First-principles data

Compound	Symmetry	Functional	net spin moment [μB/atom]
CaZrP2	R-3m, no. 166	r2SCAN meta-GGA	0.00